Calculated properties

Task: estimate the DFT (r2SCAN) result for the (1 0 1) face of SrMg₉Al₂ (I4₁/amd, No. 141) (terminated by half a layer of Al, with 2 Mg beneath).
Answer: tensile surface stress averaged over directions 0.8 N/m

Task: estimate the DFT (r2SCAN) result for the (100) surface of MnP-type ZrTe (Pnma) (ending in Te over Zr).
Answer: surface energy 1.10 J/m²

Q: What does r2SCAN+rVV10 give for the (011) surface of C20H26MnN4O12S2 (P-1) (ending in H over H2O and 2 O)?
A: The calculated gap at face is 0.65 eV.

Task: estimate the r2SCAN+rVV10 with HSE06 band edges result for a missing In atom in InAlTe₃ (Cc, No. 9).
Answer: transition level above valence band (-1/-2) 1.00 eV, transition level below conduction band (-1/-2) 0.61 eV, transition level above valence band (-2/-3) 1.20 eV and transition level below conduction band (-2/-3) 0.41 eV

Q: What does DFT (r2SCAN) give for a self-localized hole in LaBiCu₂O₂S₂ (P4mm, No. 99) (remark: no self-trapped carrier was found)?
A: The trapping energy is 0.00 eV.

Q: What does r2SCAN+rVV10 with HSE06 band edges give for In vacancy in In4Se3 (Pnnm) (site 4g at 0.1 0.43 0)?
A: The transition level above valence band (0/-1) is 0.01 eV and the transition level below conduction band (0/-1) is 0.59 eV.

Task: estimate the DFT (r2SCAN) result for the (1 0 0) face of AgTi₄(PO₄)₆ (P1̄, No. 2) (terminated by O (out of AgO₂), with O beneath, from the bulk band edges).
Answer: electron affinity 8.11 eV

Q: What does DFT (r2SCAN) give for the (010) surface of BiCuPdS3 (P212121) (ending in BiCuPdS3 over BiCuPdS3, pattern: 1 of 2 that end so)?
A: The empty surface states below conduction bottom is 0.11 eV and the tensile surface stress averaged over directions is 1.2 N/m.